DFT results

DFT (PBE) gives the (100) face of ordered Hf0.5Ti0.5GeSi (C2) (slab thickness = 4.4 Å) (remark: doubtful: it includes the strain energy of another functional's geometry) a surface energy of 1.30 J/m².